First-principles data

When BiK3P2S8 (P2_12_12_1) is calculated with r2SCAN+rVV10 shifted to the HSE06 gap, the refractive index at 589 nm for light polarized along a is 2.35, the n_b(589 nm) is 2.31 and the refractive index along the c axis at 589 nm is 2.40. When Gd5As2O10Cl (C2/m) is calculated with r2SCAN shifted to the HSE06 gap, the refractive index (589 nm, 5° from c) is 2.03, the n_b(589 nm) is 2.09 and the refractive index n for 589 nm light polarised nearly normal to the b–c plane is 2.10. When C12H10Cl2HgN4O2 (P2/c) is calculated with r2SCAN+rVV10 shifted to the HSE06 gap, the refractive index (589 nm, 16° from c) is 1.72, the n_b(589 nm) is 1.81 and the refractive index for 589 nm light polarised at an angle of 28° to the a-axis is 2.12. We ran r2SCAN+rVV10 shifted to the HSE06 gap on the sodium calcium protactinium telluride Na2Ca3PaTe6 (C2/m) and found that its n_b(589 nm) is 2.46, its refractive index for 589 nm light polarised at an angle of 6° to the a-axis is 2.47 and its refractive index approximately perpendicular to (001) at a wavelength of 589 nm is 2.51.